DFT results

| formula | space group | system | method | remark | result |
|---|---|---|---|---|---|
| Ag2CuAl | P4mm | - | DFT (PBEsol) | - | heat of formation -0.09 eV per atom |
| Pt$_8$NbTa | P4/m, #83 | - | PET-OMAD-S (machine-learned potential) | - | heat of formation -0.58 eV per atom |
| BiOsBa$_2$O$_6$ | R-3, #148 | +0.75% strain applied along the [1-100] axis | hybrid DFT (HSE06) | not the ground state | lattice parameter c 14.60 Å; D$_{calc}$ 8.362 g/cm³; mean NN distance 2.155 Å; minimum first-shell distance around Ba 2.741 Å; longest Ba–X distance (X = first-shell neighbor) 3.166 Å; mean ε$_{trans}$ -0.301 % |
| TiCaLi$_2$O$_4$ | I-42m, #121 | - | BEEF-vdW | - | wavenumber of the lowest-lying optical phonon at the Brillouin zone centre (negative if imaginary) 172.0 cm-1 |
| HfZr5Rh4Cu2 | I4mm | +4.5% biaxial strain in the (110) plane | DFT (r2SCAN) | - | density of states N(E) averaged over approximately E$_F$ ± 0.4 eV 0.838 states/eV per atom; E$_{strain}$ 22.15 meV/atom; mean biaxial stress (tension positive) 4.694 GPa |
| MnPdSrSiGe | C2, #5 | - | hybrid DFT (HSE06) | - | theoretical VBM–CBM gap 0.00 eV |
| MgGeN$_2$ (magnesium germanium nitride) | I-42d, #122 | - | DFT (PBEsol) | - | ε$_s$ 9.4 |
| YLaK$_2$O$_4$ | P2/m, #10 | +3.38% [010]/[001] shear strain | DFT (r2SCAN) | - | ε$_s$ 16.2 |
| Mg2SiGe2 | Cm | - | hybrid DFT (HSE06) | - | theoretical VBM–CBM gap 0.00 eV |
| Zn$_3$HgMgSe$_5$ | R3m, #160 | fixed MgHgZn$_3$S$_5$ cell | hybrid DFT (HSE06) | - | theoretical minimum direct band gap 1.704 eV |
| Zn$_3$PbS$_2$Se$_2$ | Pm, #6 | - | hybrid DFT (HSE06) | - | theoretical minimum direct band gap 2.644 eV |
| Be$_6$S$_5$O | P31m, #157 | - | SevenNet-l3i5 (machine-learned potential) | - | polycrystalline shear wave velocity 4.803 km s⁻¹; Debye temperature from elastic wave velocities 673.6 K |
| Rb2ZnGeSe4 | I-42m | -1% biaxial strain in the (100) plane | DFT-LDA | - | cell volume per atom 25.5 Å3/atom |
| Ag2CdSiS4 | Pmn21 | - | DFT (PBEsol) | - | Debye temperature from elastic wave velocities 236.8 K |
| Al$_4$P$_2$AsSb | Amm2, #38 | - | DFT (PBEsol) | - | wavenumber of the lowest-lying optical phonon at the Brillouin zone centre (negative if imaginary) 54.38 cm-1 |
| GaNi$_2$Zn | Fm-3m, #225 | - | MACE-MPA-0 (machine-learned potential) | - | wavenumber of the lowest-lying optical phonon at the Brillouin zone centre (negative if imaginary) 154.2 cm-1 |